Simulation summary

Q: What does HSE06 with spin-orbit coupling where it matters, at 300 K give for Ca₈HgZnFe₆Si₁₆O₄₈ [C2] (carriers: electrons) (remark: without spin-orbit coupling)?
A: The m*_DOS,e (HSE06) is 0.74 m₀.

Task: estimate the HSE06 with spin-orbit coupling result for rhombohedral dibismuth triselenide.
Answer: ΔE_g (smallest vertical gap minus band gap, HSE06 with SOC) 0.00 eV and HSE06 band gap reduction due to spin-orbit coupling 0.73 eV

Q: What does a fit to the RPA's screening (on r²SCAN's bands) give for In₂Te₂Se [Cc]?
A: The inverse range of the dielectric screening is 1.14 Å⁻¹.

Task: estimate the r²SCAN+rVV10 result for the (010) surface of Cs2TeOF4 [Cmcm].
Answer: surface energy γ 0.18 J/m2

Task: estimate the r²SCAN+rVV10 result for Sc₂Fe₃Ru [P6₃/mmc].
Answer: max. atomic moment 2.63 Bohr magnetons, magnetization 0.81 T, magnitude of the spin polarization at the Fermi level 18 % and ferromagnetic stabilization energy relative to the lowest competing magnetic order 35 meV per magnetic atom

Q: What does a hydrogen-like model (on r²SCAN's band mass) give for a carbon-on-arsenic substitution (C_As) in BeZnSn₂As₄ [I4̄] (remark: a hydrogen-like estimate)?
A: The acceptor charge transition level referenced to the VBM is 0.03 eV and the deepest defect energy level (above the VBM or below the CBM, whichever is closer) is 0.03 eV.

Task: estimate the RPBE result for Rh₃Te₄ [C2/m] (remark: on (20−1)).
Answer: EDL capacitance calculated with the RPBE functional 12.8 μF/cm² and PZC (RPBE) -0.21 V

Q: What does DFT-r2SCAN give for Sr₃Nb₂O₇ [Cmcm]?
A: The modulus of rigidity (G) is 72 GPa and the Young modulus is 187 GPa.

Q: What does r²SCAN+rVV10 give for the (10-10) surface of Cd5TeSe4 [P3m1]?
A: The surface energy γ is 0.39 J/m2.

Q: What does DFT-r2SCAN give for the Cs₂K₇ (011̄2) surface [R3̄m]?
A: The surface energy γ is 0.10 J/m2.

Task: estimate the DFT-r2SCAN result for the Hf₅Ge₃ (112̄2) surface [P6₃/mcm].
Answer: surface energy γ 1.87 J/m2

Q: What does DFT-r2SCAN give for TiP₂ (titanium diphosphide) [Pnma]?
A: The mean atomic volume is 14.2 Å³ per atom.

Q: What does DFT-r2SCAN give for Pd₁₃Ga₂ [C2/m]?
A: The mean atomic volume is 14.8 Å³ per atom.

Task: estimate the DFT-r2SCAN result for KSmO₂ [R3̄m].
Answer: heat of formation -2.92 eV per atom

Q: What does DFT-r2SCAN give for Y₄Te₂Se [R3̄m]?
A: The mean atomic volume is 29.0 Å³ per atom.

Q: What does DFT-HSE06 give for BaSrZnWO₆ [F4̄3m]?
A: The mean atomic volume is 13.0 Å³ per atom.

Task: estimate the DFT-r2SCAN result for SmNiIr [Imma].
Answer: bulk modulus K 165 GPa

Task: estimate the DFT-r2SCAN result for CaFe2O4-type BaGd₂O₄.
Answer: bulk modulus K 117 GPa

Q: What does DFT-r2SCAN give for Ho₄Tl₅ [P6₃/mcm] (remark: 4f moments left out)?
A: The magnetic moment is 0.00 μB/atom.

Q: What does r²SCAN+U give for hollandite-type BaTi₆O₁₂ [I4/m] (remark: the magnetic order is undecided)?
A: The max. atomic moment is 0.33 Bohr magnetons, the magnetization is 0.10 T and the ferromagnetic stabilization energy relative to the lowest competing magnetic order is 0.0 meV per magnetic atom.

Task: estimate the DFT-r2SCAN result for the V₃CrIr₄ (221) surface [Cmmm].
Answer: work function 4.67 eV

Task: estimate the DFT-r2SCAN result for interstitial Ne in Ni8Pd3As4 [Fm-3m].
Answer: excess volume of the cell with one added Ne atom over the pristine cell 14.8 Å³ and net spin moment change of the simulation cell after inserting one neon atom 0.00 Bohr magnetons

Q: What does DFT-r2SCAN give for Ag₂BeGeS₄ [I4̄]?
A: The magnetic moment is 0.00 μB/atom.

Task: estimate the HSE06 with spin-orbit coupling where it matters, at 300 K result for BaTe₃ (barium tritelluride) [P4̄2₁m].
Answer: HSE06 hole DOS mass 4.25 m₀